DFT results

When rhombohedral AgO2Rb3 [R-3c] is calculated with DFT (PBE), the ρ is 4.183 g/cm3, the nearest-neighbor distance averaged over all atoms is 2.454 Å, the lattice parameter a is 8.320 Å, the unit-cell edge length c is 15.74 Å and the mean Ag-site bond distance (CN = 2) is 2.038 Å.
When Ag2TaNbO6 [R-3] is calculated with DFT (PBE), the ρ is 7.828 g/cm3, the nearest-neighbor distance averaged over all atoms is 2.095 Å, the lattice parameter a is 5.557 Å, the unit-cell edge length c is 13.94 Å and the mean Ag-site bond distance (CN = 3) is 2.446 Å.
We ran DFT (PBEsol) on orthorhombic CdMnSe3Zn [Imm2] (remark: not the ground state) and found that its ρ is 5.211 g/cm3, its nearest-neighbor distance averaged over all atoms is 2.503 Å, its lattice parameter a is 4.121 Å, its cell length b is 4.129 Å, its unit-cell edge length c is 17.59 Å and its mean Se-site bond distance (CN = 4) is 2.532 Å.
Measurements on HfTiO4 (Pbcn) find a density of 7.21 g/cm³. We ran r2SCAN meta-GGA on tetragonal hafnium titanate (HfTiO4) [P-4m2] and found that its ρ is 7.676 g/cm3, its nearest-neighbor distance averaged over all atoms is 1.975 Å, its lattice parameter a is 3.479 Å, its unit-cell edge length c is 5.191 Å and its average distance from the O site to the atoms in its nearest-neighbour shell is 2.340 Å.